DFT results

TASK predicts that W-on-Hf substitution near the interface between an amorphous HfO2 overlayer and a WS2 monolayer (within a-HfO2, 2.2 Å beyond interface 1, first shell of 7 O) (remark: one site in one model; shallow levels aren't counted; its depth differs with its charge) has a thermodynamically stable charge state over the entire 1L-WS2 band gap of 2 e.